AlCl6Fr2K (Fm-3m) / DD-r²SCANH / calculated widest gap in the density of states around EF: 7.875 eV / calculated gap between the highest occupied and lowest unoccupied levels: 7.875 eV